Calculated properties

Compound, Space group, Case, Functional, Remark, Result
Ti2CN, P-1, "Si substituting for C (site 1 of 2), 1 in 6", HSE, -, D(E) averaged from about 0.4 eV below to about 0.4 eV above EF 0.261 states/eV per atom
K2SCl6, "C2/m, no. 12", -, GGA-PBEsol, -, total (electronic + ionic) dielectric constant 10.1
Hf3Ru2Ir, "P4/mmm, no. 123", "neutral V_{Ru}, 24-atom cell, from the pure elements", GGA-PBEsol, -, energy of formation 2.04 eV
HfTaVC2, "R3m, no. 160", -, HSE, "doubtful: the average over energy may be far from the value at the Fermi level itself, and can even change the other way", D(E) averaged from about 0.4 eV below to about 0.4 eV above EF 0.373 states/eV per atom
Hf4AlC2Se(11-20) surface, "P-6m2, no. 187", 6.6 Å film, GGA-PBEsol, -, E_vac − EF 3.49 eV
CaNiGa4(001) surface, "Pmma, no. 51", 20.5 Å film, r²SCAN, -, E_vac − EF 3.24 eV
YLuO3(0001) surface, "R-3, no. 148", 14.9 Å film, HISS, -, electron affinity (EA) 0.77 eV
Ta2NbWS8, "P-6m2, no. 187", "In_{W}, 1 in 4", r2SCAN+rVV10, -, a-axis lattice constant 3.328 Å; lattice parameter c 24.62 Å; average bond length at the dopant site (6 nearest neighbors) 2.574 Å; ΔV_atom/V_atom 2.180 %